First-principles data

compound  method  remark  ΔEf (vs. CH4(g), NH3(g), H2(g)) [eV]
CH3N(CH2)CH3 adsorbed on Co(0001)  r2SCAN+rVV10//rev-vdW-DF2  the same calculation in rev-vdW-DF2 missed its lab check  2.25